Calculated properties

Q: What does r2SCAN+rVV10 give for La-doped layered hexagonal GaN (16.7% of cation sites, layers held flat) (in-plane cell vectors of the wurtzite phase's (0001) plane scaled by -2% biaxial strain, one special quasi-random Ga40La8N48 cell) (remark: not checked against measurements)?
A: The lattice constant a is 3.247 Å and the c-axis lattice parameter is 5.893 Å.

Q: What does r2SCAN+rVV10 give for layered hexagonal AlN co-doped with 16.7 cat% Be and 16.7 cat% Hf, held flat (relaxed lattice parameters and positions (zero stress), one Al32Be8Hf8N48 SQS, no configurational averaging) (remark: not checked against measurements)?
A: The lattice constant a is 3.306 Å and the c-axis lattice parameter is 4.319 Å.

Task: estimate the DFT-PBEsol result for (In, F) co-substituted perovskite SrTiO3 (1 In on Ti sites and 1 F on O sites per 4 formula units) (zero-stress geometry in P1, lowest-energy atomic arrangement found, axes chosen so that apc ≤ bpc ≤ cpc) (remark: not checked against measurements).
Answer: a 3.907 Å, cell length b 3.980 Å, c-axis lattice constant 3.987 Å, unit-cell volume per formula unit (V/Z) 62.00 Å^3, mean angle subtended at a shared anion by adjacent octahedral cations 163.8 deg and maximum absolute deviation of the lattice angles α, β, γ from 90° 0.3 deg

Task: estimate the DFT (LDA) result for layered hexagonal (held flat) ZnO with Mg on 16.7% of the cation sites (clamped to the wurtzite phase's (0001) plane at +2% biaxial strain, one quasi-random Zn40Mg8O48 cell) (remark: not checked against measurements).
Answer: lattice constant a 3.259 Å and c-axis lattice parameter 4.596 Å

Q: What does DFT-PBEsol give for LaAlO3 in its perovskite form (stress-free, space group Imma, pseudocubic axes a ≤ b ≤ c)?
A: The a is 3.770 Å, the cell length b is 3.784 Å, the c-axis lattice constant is 3.784 Å and the unit-cell volume per formula unit (V/Z) is 53.98 Å^3.

Q: What does RPBE give for copper (Cu) (space group Fm-3m) (isobaric, 4 GPa hydrostatic pressure)?
A: The a is 3.636 Å.
As measured, Cu (ccp, Fm-3m) at ambient pressure has a = 3.615 Å.

Task: estimate the DFT-HSE06 result for polar orthorhombic (Pca21) HfO2 with Si on 12.5% of the cation sites, with the dopants filling adjacent cation planes in turn, normal to the polar phase's a axis (stress-free, Hf28Si4O64 cell) (remark: not checked against measurements).
Answer: lattice constant a 5.192 Å, b-axis length 4.986 Å and c-axis lattice parameter 5.038 Å

Task: estimate the DFT (LDA) result for ZrO2 (polar orthorhombic Pca2₁) doped with Al on 6.25% of the cation sublattice and charge-balanced by vacancies on 1.56% of O sites ((001) film, in-plane biaxial strain +1%, a single quasi-random Zr30Al2O63 configuration) (remark: not checked against measurements).
Answer: lattice constant a 5.242 Å, b-axis length 5.050 Å and c-axis lattice parameter 4.987 Å